DFT results

Task: estimate the optB88-vdW result for HfTiSe4 (space group P2/m) (+2% biaxial strain in the (100) plane).
Answer: density of states within about 0.2 eV of the Fermi level 0.165 states/eV per atom, energy relative to the unstrained cell 7.353 meV/atom and mean in-plane stress, positive in tension 2.436 GPa

Task: estimate the BEEF-vdW result for 1T-VTe2 (space group P-3m1).
Answer: magnetic moment 0.39 μB per atom

Q: What does PBEsol give for trigonal Nb6CN5 (space group P-31m)?
A: The formation energy is -1.21 eV per atom.

Task: estimate the PET-OMat-S (machine-learned potential) result for rhombohedral Ga4AlN2As3 (space group R3m) (-0.5% biaxial strain in the (0001) plane).
Answer: lowest optical phonon at the zone centre (negative if imaginary) 42.81 cm⁻¹